{"formula": "TiPt4Al", "sg": "Cmmm", "case": "+3% biaxial strain in the (001) plane", "xc": "LAK", "electronic DOS in a window of about ±0.2 eV centered on the Fermi energy [states/eV per atom]": 0.389}